Simulation summary

crystal; symmetry; case; theory; result
scheelite GdO4V; -; -; r2SCAN meta-GGA; heat of formation -3.2 eV atom⁻¹
W2Al; P42/mnm; (310) surface; r2SCAN meta-GGA; E_surf 2.8 J/m^2
CaMoN2; P63/mmc; -; r2SCAN meta-GGA; "ρ 6.07 g cm⁻³; cohesive energy 5.41 eV atom⁻¹"
In2LiRh; Fm-3m; -; r2SCAN meta-GGA; cell volume per atom 17 Å³ per atom
InMgSc3; Cmcm; -; r2SCAN meta-GGA; "ρ 3.95 g cm⁻³; formation energy ΔE_cp relative to the most competing phases 19 meV/atom; cohesive energy 3.53 eV atom⁻¹; density of states at the Fermi level 0.66 per eV per atom"
HfZrAs; Pnma; -; r2SCAN meta-GGA; "r²SCAN adsorption energy of H -1.35 eV; r2SCAN-calculated adsorption energy E_ads for OH -2.584 eV; r2SCAN adsorption energy of H relative to that of OH 1.24 eV"
BeHg4Te5; I-4; -; r2SCAN+rVV10; magnetic moment per atom 0.0 μ_B/atom
N4OZr4; C2/m; -; r2SCAN meta-GGA; magnetic moment per atom 0.0 μ_B/atom